At the r2SCAN meta-GGA level, Ni-substituting Zr at the [001] symmetric tilt Σ5 (310) grain boundary in CsCl-type NiAl (on a Ni site at a distance of 1.4 Å from the grain boundary plane, 1 solute atom per 0.78 nm² of boundary) (remark: not checked against measurements) shows a solute binding energy relative to a substitutional site in bulk NiAl, negative if bound of -1.42 eV.